Calculated properties

We ran DFT-LDA on triclinic NbHfWO6 in P1 (remark: doubtful: it includes the strain energy of another functional's geometry) and found that its formation energy from the elements is -2.43 eV/atom.

When orthorhombic ZnNiY2 in Amm2 is calculated with r²SCAN+rVV10, the formation energy from the elements is -0.35 eV/atom.

When orthorhombic Ni2Fe3MnGe2 in Fmmm is calculated with HSE (remark: doubtful), the formation energy from the elements is -0.20 eV/atom.

We ran GGA-PBEsol on orthorhombic In2STe2 in Imm2 and found that its formation energy from the elements is -0.33 eV/atom.

We ran PET-OMAD-S (machine-learned potential) on trigonal Ga6PAs4Sb in P3m1 and found that its formation energy from the elements is -0.27 eV/atom.

When orthorhombic Au2NaKSe2 in Amm2 is calculated with HSE, the formation energy from the elements is -0.75 eV/atom.

When triclinic VNICl3 in P-1 is calculated with mBEEF (remark: doubtful: it includes the strain energy of another functional's geometry), the formation energy from the elements is -0.77 eV/atom.

We ran WC on tetragonal CdAgPO4 in I-4 and found that its formation energy from the elements is -1.48 eV/atom.

We ran GGA-PBEsol on monoclinic TiSrBaTe2Se2 in P21 and found that its formation energy from the elements is -1.43 eV/atom.

We ran r²SCAN+rVV10 on monoclinic WSnS4 in Cm and found that its formation energy from the elements is -0.44 eV/atom.

We ran DFT-LDA on monoclinic La4C4S3O in Cm (remark: doubtful: it includes the strain energy of another functional's geometry) and found that its formation energy from the elements is -1.26 eV/atom.

We ran GGA-PBEsol on rhombohedral In4PAs2Sb in R3m and found that its formation energy from the elements is -0.14 eV/atom.

We ran mBEEF on tetragonal ordered Sn0.5Si0.5O2 in I-4 and found that its formation energy from the elements is -2.28 eV/atom.

When tetragonal Pb2ZnCdSb4 in I-4 is calculated with DFT-LDA, the formation energy from the elements is 0.06 eV/atom.

We ran HSE06+D3(BJ) on Sb3AsO2S4 in Cm (remark: doubtful: it relaxed to a cell whose proportions differ from the given one's by over 8%) and found that its formation energy from the elements is -0.53 eV/atom.

We ran DFT-LDA on tetragonal Hg2Cd3SeTe4 in I-4m2 and found that its formation energy from the elements is -0.19 eV/atom.

We ran optB86b-vdW on rhombohedral In7NP3As3 in R3m (remark: doubtful: it includes the strain energy of another functional's geometry) and found that its formation energy from the elements is -0.07 eV/atom.

We ran HSE on Zr2TiSn in P4/mmm (remark: doubtful: it includes the strain energy of another functional's geometry) and found that its formation energy from the elements is -0.33 eV/atom.

When monoclinic ScYNa2Te4 in P2/m is calculated with PBEsol+D3(BJ)-ATM, the formation energy from the elements is -1.25 eV/atom.

We ran rev-vdW-DF2 on SbAs3O4F4 in P1 (remark: doubtful: it includes the strain energy of another functional's geometry) and found that its formation energy from the elements is -1.74 eV/atom.

We ran r²SCAN+SOC on hexagonal Zn2PtSi in P63/mmc and found that its formation energy from the elements is -0.35 eV/atom.

We ran r²SCAN on monoclinic Au2Ba4AsP in P2/m and found that its formation energy from the elements is -1.07 eV/atom.

We ran MACE-MPA-0+D3(BJ) (machine-learned potential) on rhombohedral AuK5P2 in R-3m and found that its formation energy from the elements is -0.41 eV/atom.

We ran RPA@r²SCAN on 2H-AlAuO2 and found that its formation energy from the elements is -2.12 eV/atom.